When ZrNbN2 (11-20) [P-6m2] (7.6 Å film) is calculated with PET-MAD-S 1.6 (machine-learned potential), the surface energy is 2.70 J/m2.